| Compound | System | Theory | Remark | q_Bader(attacked La) [e] | Partial charge (Bader) on the leaving O [e] | q_Bader(O of the molecule) [e] | QTAIM charge of the transferred H atom [e] |
|---|---|---|---|---|---|---|---|
| amorphous LaAlO3 network | reaction La-O + H2O → La-OH + H-O of one molecule with one La-O bond, at one 2.5 Å bond picked for a low transition state, with the attacked La bonded to 6 O, and the leaving O to 1 Al and 3 La at angles of 91°, 111° and 141° to the bond, at the transition state | r2SCAN+rVV10 | a learned potential made the glass; other bonds change too; the attacked bond doesn't fully break | 2.16 | -1.50 | -1.36 | 0.63 |